## MgZnTe2 [P-4m2], +1.5% biaxial strain in the (100) plane
r2SCAN meta-GGA results
volume: 31.7 A^3/atom

## CsZnBiF6 [P312], -1% biaxial strain in the (10-10) plane
HSE06 hybrid DFT results
calculated minimum vertical band gap: 6.178 eV

## TiTa5C3 [R3]
HSE06 hybrid DFT results
E_form: -0.79 eV per atom

## YPt5Al2 [I4/mmm]
r2SCAN meta-GGA results
D(E) averaged from about 0.2 eV below to about 0.2 eV above EF: 0.206 states/eV per atom
isotropic shear modulus μ (Hill approximation): 73.68 GPa
modulus of elasticity (Hill average): 195.7 GPa
C11: 273.1 GPa
C12: 150.8 GPa
C13: 150.7 GPa

## TiPtNiZn [I-4m2], -0.75% uniaxial strain along [100]
SevenNet-0 (machine-learned potential) results
remark: without LO-TO splitting
highest phonon wavenumber at q = 0 (without LO–TO splitting): 182 cm-1

## chalcopyrite AgInS2 [I-42d]
r2SCAN+D4 results
remark: doubtful: it includes the strain energy of another functional's geometry
E_form: -0.61 eV per atom

## Sc2SnO5 [Cmc21]
r2SCAN meta-GGA results
lowest ω_opt(Γ) (< 0 if imaginary): -127.2 cm-1

## NiCu3In2 [P-3m1]
r2SCAN meta-GGA results
remark: without LO-TO splitting
highest phonon wavenumber at q = 0 (without LO–TO splitting): 198 cm-1

## ScAg2Ga2 [I4/mmm]
revTPSS results
D(E) averaged from about 0.2 eV below to about 0.2 eV above EF: 0.639 states/eV per atom

## Ca3AsFBr2 [P4/mmm]
DSH results
calculated band-gap energy: 3.57 eV

## BaBiAsB2O7 [R3]
DFT (PBEsol) results
hole eff. mass (directional harmonic avg.): 1.609 mₑ
isotropic shear modulus μ (Hill approximation): 25.26 GPa
modulus of elasticity (Hill average): 68.79 GPa
frequency of the highest optical mode at Γ in the computed cell: 1084 cm-1
ν_VRH: 0.362
longitudinal wave velocity of the polycrystalline aggregate: 4.513 km/s

## CsOsF6 [R-3], -3% uniaxial strain along [1-100]
r2SCAN0 results
magnetic moment per atom: 0.38 Bohr magnetons per atom